Simulation summary

[optB88-vdW//rev-vdW-DF2] surface step Al(CH₃)₂Br* → Al(CH₃)Br* + CH₃* on Al-terminated ZrAl₃(110) with the D0₂₃ structure (remark: this method puts whole depositions too far uphill): reaction energy with each species adsorbed separately = -0.06 eV